bare TiN(100), C atom (bonded to H and 2 C; one of 3 alike) of intact adsorbed benzaldehyde, coverage 0.86 per nm² by RPBE ΔSCF on r²SCAN+rVV10 geometries (remark: its lab check passed, but had no case like this) => EB(C 1s) (EF = 0, calibrated to one experimental line) 284.62 eV
polar orthorhombic (Pca21) ZrO2 with Sc on 12.5% of the cation sites and Ta on 12.5% of the cation sites, stress-free, one quasi-random Zr24Sc4Ta4O64 cell by HSE06 hybrid DFT (remark: not checked against measurements) => average ion-clamped dielectric constant ε∞ 4.71
(111) face of bare gold, ordered monolayer of the thiol C10H5F17S (R-SH → RS* + ½ H2, R = 1H,1H,2H,2H-perfluorodecyl), 2.75 molecules per nm², 1 per cell by BEEF-vdW on rev-vdW-DF2 geometries (remark: not checked against measurements; without the metal adatoms that real thiolates bind; without the herringbone reconstruction) => reaction energy per molecule relative to the uncoated surface and gas-phase molecules (negative = favorable) -0.90 eV
dimerized Si0.5Ge0.5(100)-(2×1) with all dimer atoms singly capped by hydrogen, etch step (*GeH)(*Si)2SiF + HF(g) → (*GeH)(*Si)SiF2 + *SiH (HF breaking the Si-Si back bond), at the Si that starts bonded to F at 1.62, Si at 2.35, Si at 2.36 and Ge at 2.46 Å, whose 2.36 Å bond breaks, 1.22 nm² cell by rev-vdW-DF2//r²SCAN+rVV10 (remark: r2SCAN+rVV10 missed its lab check on barriers; one random arrangement of the alloy) => activation energy from the adsorbed state 1.46 eV, ΔE‡ measured from the separated reactants 1.11 eV, activation energy of the reverse reaction 1.95 eV
a free-standing (111) film of 5 cation layers cut from polar orthorhombic (Pca21) ZrO2, polar axis c, with 2 × (F⁻ added on the positive face and O replaced by F on the negative face) per 46 Å² cell by r²SCAN+rVV10 (remark: not checked against measurements; includes the effect of the field from its faces' net charge) => area-normalized excess energy ΔE/2A (average of both faces, relative to the crystal and free HF and H2O at 0 K) 0.498 J m-2, ΔE vs. bulk m-phase (P21/c) and free HF and H2O at 0 K 177.1 meV per cation, energy of reaction of HF with the clean slab to give surface charges and H2O, per charge pair (negative if downhill) -3.115 eV
(Ga, H) co-doped anatase TiO2 (2 Ga_Ti + 2 H_i in 8 f.u.), lowest arrangement found, stress-free, space group P21, the ideal anatase cell's axes a ≤ b by r²SCAN+rVV10 (remark: this method missed its lab check) => soft-mode frequency along the a axis 258 cm-1, wavenumber of the soft transverse optical phonon polarised along b 258 cm-1, ω_soft (E ∥ c) 296 cm-1, relative contribution of the soft mode to the lattice dielectric constant along a 0.15, fraction of the b-axis ionic permittivity due to the soft mode 0.15, soft-mode fraction of the ionic dielectric constant along c 0.44
bimolecular surface reaction of Al(CH3)2 and MoCl5 adsorbates to Al(CH3)2Cl and MoCl4 adsorbates on the (111) face of molybdenum by r²SCAN+rVV10//rev-vdW-DF2 (remark: this method puts whole depositions too far uphill) => reaction energy for separately adsorbed reactants and products -0.58 eV
the gas-phase dissociative electron attachment e⁻ + IrH(CO)2 → Ir(CO)2⁻ + H by ωB97M-V//ωB97X-D3(BJ) (remark: not checked against measurements) => 0 K thermochemical limit for the reaction 1.04 eV
decomposition of adsorbed Ir(CH2CHCH2)(CO)3 to adsorbed Ir(CO)3 and adsorbed CH2CHCH2 on the Ir(111) surface by r²SCAN+rVV10//rev-vdW-DF2 (remark: the same calculation in rev-vdW-DF2 missed its lab check; it probably has a faster way to split) => apparent activation barrier, referenced to the gas-phase reactant -4.01 eV
the aqueous cleavage of the Si-H bond of SiH(SiH3)2-H (a cluster model of silicon) by water, 2 further explicit waters, in pure water, direct path with no adduct by r²SCAN-D4/SMD//B3LYP-D4 (remark: this method missed its lab check) => activation free energy at 25 °C (largest rise from the reactants or any earlier minimum) 119.9 kJ mol⁻¹, log10 of the pseudo-first-order Eyring rate constant per bond in s⁻¹ at 25 °C in pure water -8.2
Cu(100) with 3.9 Br per nm² on its terrace, etch step *CuBr + *Br → CuBr2(g) (the Cu is an adatom, and takes Br from the terrace), 1.01 nm² cell by rev-vdW-DF2//r²SCAN+rVV10 (remark: not checked against measurements; its electronic state is in doubt; the open-shell product is less sure) => overall barrier including desorption (largest rise from any state to a later one) 3.33 eV
[ZnCl(H2O)5]⁺ dissolved in water, octahedral, singlet by B3LYP-D4/C-PCM with no outer waters => max. harmonic vib. freq. 3830 cm-1
a-Al2O3 (7.2 OH/nm²), Si atom (bonded to 4 Br, and to O of the surface) of intact adsorbed SiBr4, coverage 0.90 per nm² by HSE06 ΔSCF on r²SCAN+rVV10 geometries (remark: not checked against measurements; one small patch, and a learned potential made the glass; the surface is metastable, as it has a lower form; at best metastable, as a reacted form is lower) => ΔEB(Si 2p3/2) relative to Si bound to 4 Br in SiBr4(g) -1.43 eV
gaseous Ir(hfac)(CO), name: carbonyl(hexafluoroacetylacetonato)iridium by binary-encounter-Bethe (BEB) theory on Hartree-Fock orbitals with an ωB97M-V threshold (remark: not checked against measurements; Hartree-Fock's electronic state may differ from DFT's) => total electron-impact ionization cross section Q_ion(70 eV) 21.8 Å², total electron-impact ionization cross section Q_ion(100 eV) 22.9 Å², total electron-impact ionization cross section Q_ion(200 eV) 20.4 Å², total electron-impact ionization cross section Q_ion(500 eV) 13.2 Å², total electron-impact ionization cross section Q_ion(1000 eV) 8.31 Å²
4H-SiC(0001), with one H on each top Si atom, after adsorbing 6.1 H per nm², removal of one surface atom as SiH4(g), 0.98 nm² cell by r²SCAN+rVV10 (remark: not checked against measurements; a rebuilt layer, which a real surface needn't reach; an upper bound; on the hexagonally stacked one of this polytype's two terraces) => minimum removal energy over the sites sampled, any ligands coming from the surface 2.81 eV
gas-phase reaction MoO2Br2 + SiH3OH → MoO2(OSiH3)Br + HBr, second reactant: a molecular model of a lone silanol, in its smallest model; surface modeled: silica by ωB97M-V//ωB97X-D3(BJ) => Eckart-barrier tunneling enhancement factor at the highest saddle point at 100 °C 1.5, Eckart-barrier tunneling enhancement factor at the highest saddle point at 200 °C 1.3, Eckart-barrier tunneling enhancement factor at the highest saddle point at 300 °C 1.2, Eckart-barrier tunneling enhancement factor at the highest saddle point at 400 °C 1.1
Si dangling bond (three Si back-bonds) near the interface of SiO2 on Si0.75Ge0.25(001) coherently strained to Si, 0.8 Å into the Si0.75Ge0.25 from interface 2, total charge 0, reaction: Si• + HF → Si-F + H by RPBE + transition-state theory with a kT/h prefactor (remark: one path at one site in one model; the released atom ends up bonded, not free; not checked against measurements) => log10 of the ZPE-corrected forward rate constant in s⁻¹ at 125 °C 3.7, log10 of the ZPE-corrected forward rate constant in s⁻¹ at 400 °C 7.7
a free-standing (111) film of 5 cation layers cut from polar orthorhombic (Pca21) HfO2, polar axis c, with 2 × (OH⁻ added on the positive face and H⁺ added on the negative face) per 45 Å² cell by r²SCAN+rVV10 (remark: not checked against measurements) => average cation Bader charge in cation layer 1 (counted from the positive polar surface) 2.63 e, average cation Bader charge in cation layer 2 (counted from the positive polar surface) 2.66 e, average cation Bader charge in cation layer 3 (counted from the positive polar surface) 2.66 e, average cation Bader charge in cation layer 4 (counted from the positive polar surface) 2.66 e, average cation Bader charge in cation layer 5 (counted from the positive polar surface) 2.63 e
Si-terminated MnP-type NiSi(001) with a flat, clean surface, cut with its top layer 0.59 Å above the next (Ni) layer, primitive surface cell by r²SCAN + Boltzmann transport (remark: this method missed its lab check on pure metals; the bare face reconstructs in a wider cell) => 1 - p (0 for a specular surface) 0.219, (ρ_film − ρ0)·t/2 for a thick film with two identical surfaces, averaged over current directions 3.86 μΩ cm nm, thickness-normalised excess resistivity Δρ·d for one surface of a thick film, current in the [010] direction 6.76 μΩ cm nm, thickness-normalised excess resistivity Δρ·d for one surface of a thick film, current in the [100] direction 0.96 μΩ cm nm, degree of diffuse electron scattering 1 - p without relaxation (0 when purely specular) 0.189, excess resistivity × film thickness per surface, thick-film limit, assuming completely diffuse surface scattering 17.67 μΩ cm nm
methylated a-SiO2 (SiOCH model) with 2.8 Si-CH3 and 1.4 OH per nm², reaction APTES → C9H22NO3Si* + H* (by N-H scission, opening one of the surface's Si-O bonds; APTES = (3-aminopropyl)triethoxysilane), 1.45 nm² cell by HSE06-D3(BJ)//r²SCAN+rVV10 (remark: r2SCAN+rVV10 missed its lab check on barriers; one patch of a glass that a learned potential made; the slab may have a lower form) => activation barrier from the adsorbed state 1.33 eV, transition-state energy referenced to the reactants at infinite separation -0.22 eV
the gas-phase reaction [In(OEt)3]2 → 2 In(OEt)3 by PBE0-D3(BJ) (remark: not checked against measurements) => dissociation enthalpy ΔH at 298 K 220.6 kJ mol⁻¹, ΔS_rxn at 298 K and 1 bar 222 J/(mol K)
isolated neutral C–Ta diatomic system, lowest electronic state found, relative to the separate atoms by scalar-relativistic ωB97M-V (remark: not checked against measurements; lacks spin-orbit coupling, which matters here) => interatomic potential energy U(r) at r = 0.8 Å 121.2 eV, interatomic potential energy U(r) at r = 0.9 Å 69.88 eV, interatomic potential energy U(r) at r = 1 Å 39.45 eV, interatomic potential energy U(r) at r = 1.1 Å 20.87 eV, interatomic potential energy U(r) at r = 1.2 Å 9.608 eV, interatomic potential energy U(r) at r = 1.3 Å 2.791 eV
Si(001)–HfO2 interface, O atom (bonded to 2 Si at 1.64 Å with an angle of 157°; 1.6 Å from the defect's centre; 0.2 Å into the Si from the interface) at a Si dangling bond (backed by two Si and one O) (charge 0; spin moment 1 μB; 0.6 Å into the Si from the interface) in a stack by r²SCAN ΔSCF on HSE06 geometries (remark: atoms' shifts narrowly missed their lab check; one small model of the interface; the mean of any spin-split line; includes this model's interface dipole) => O 1s binding energy shift relative to the average inside the defect-free amorphous HfO2 0.62 eV
dissociation of adsorbed Ir(CH2CHCH2)2 into adsorbed Ir(CH2CHCH2)(CH2CHCH) and H on the Al/Ir-terminated IrAl(110) surface by r²SCAN+rVV10//rev-vdW-DF2 (remark: the same calculation in rev-vdW-DF2 missed its lab check; a bond is so stretched that an adsorbate may be little more than its pieces) => energy barrier for the surface reaction from the adsorbed initial state 0.04 eV
the gas-phase reaction Si5H12 + H2O → Si(SiH3)3(OH) + SiH4 by CCSD(T)//PBE0-D3(BJ) (remark: not checked against measurements; the barrier from the reactants' complex may be much higher) => enthalpy of activation, ΔH‡, at T = 298 K for a single step, with separated reactants as the zero of enthalpy 189.3 kJ mol⁻¹
gas-phase reaction GeCl3(OiPr) → GeCl2(OiPr) + Cl by ωB97M(2)//PBE0-D3(BJ) => bond dissociation enthalpy at 298 K 383.3 kJ mol⁻¹
2H-tungsten diselenide (P63/mmc, hexagonal), strontium substitutional on tungsten (SrW) by r²SCAN+rVV10 => strontium Bader net charge at a total defect charge of -2 1.24 e
clean (100) face of TiN versus amorphous Si3N4 carrying 4.3 NH2 and 4.3 NH groups per square nanometer, initial uptake of (1-ethyl-1,4-cyclohexadiene)(ethylbenzene)ruthenium after the inhibitor acetic acid (100 Pa; a layer with a one-molecule gap in each cell wherever it stays), precursor at 10 Pa by transition-state theory on rev-vdW-DF2//r²SCAN+rVV10 (no better than guessing on published processes) (remark: this method missed its lab check on sticking probabilities; first steps on ideal surfaces, not a film's selectivity; one patch of a glass that a learned potential made; the slab has a lower form; this approach missed its lab check on selectivity; uptake on Si3N4 is rough; uptake on TiN(100) is rough) => orders of magnitude in uptake-rate ratio, TiN(100) over Si3N4, at 150 °C -13.4, orders of magnitude in uptake-rate ratio, TiN(100) over Si3N4, at 250 °C -12.1, orders of magnitude in uptake-rate ratio, TiN(100) over Si3N4, at 350 °C -11.2
β-silicon nitride (P63/m, hexagonal), interstitial silver (Ag_i), net spin 0 μB at charge -1 and 1 μB at charge -2 by r2SCAN meta-GGA (remark: one charge is never the lowest (negative U)) => offset ΔQ of the potential energy curve minima for charge states -1 and -2 4.89 amu^½ Å, maximum ionic displacement between the -1 and -2 charge states 0.61 Å
gas-phase DI process e⁻ + In(OSiH3) → In + SiH3O⁺ + 2e⁻ accompanied by isomerization of the fragment ion by ωB97M-V//ωB97X-D3(BJ) (remark: not checked against measurements) => 0 K thermochemical limit for the reaction 10.51 eV
gaseous Rh(EtCp)(C2H4), name: (ethylcyclopentadienyl)(ethylene)rhodium by ωB97M-V//ωB97X-D3(BJ) => Rh-centred 4d character of the orbital holding the additional electron in the structurally relaxed anion 57 %, C-centred 2p character of the orbital holding the additional electron in the structurally relaxed anion 33 %, Rh-centred 5s character of the orbital holding the additional electron in the structurally relaxed anion 6 %, √⟨r²⟩ of the excess-electron orbital at the anion's equilibrium structure 1.8 Å
InAs (F-43m) with Te on 3.7% of the As sites (6.6×10²⁰ cm⁻³), periodic array of neutral dopants, at the undoped r2SCAN+rVV10 lattice, no spin-orbit coupling by LAK on r²SCAN geometries (remark: the same calculation in HSE06 missed its lab check; the sampled k-points may miss some valleys) => blue shift of the absorption edge of the undoped host at the same electron concentration in jellium 1.323 eV, electron optical effective mass (undoped host, same electron concentration, jellium background) 0.253 m_0, unscreened plasma energy ħω_p of the undoped host at the same electron density in jellium 1.90 eV